Calculated properties

## RbBaI$_{3}$ (Pnma)
DFT-PBEsol results
V/N: 45.0 A^3/atom